Simulation summary

α-Al2O3, Hf_Al-Vac_Al, spin-3/2 center with charge +1 and roughly C1 symmetry by HSE06 (remark: the ground state is unsure) => net unpaired spin on all aluminum atoms combined -0.05 electrons, net unpaired spin on all hafnium atoms combined 0.00 electrons, net unpaired spin on all oxygen atoms combined 3.05 electrons
AlN, Ca_Al-Zr_Al, q = -1, S = 1/2, approximate Cs symmetry by HSE06 => net unpaired spin on all aluminum atoms combined 0.18 electrons, net unpaired spin on all calcium atoms combined 0.03 electrons, net unpaired spin on all nitrogen atoms combined 0.26 electrons, net unpaired spin on all zirconium atoms combined 0.54 electrons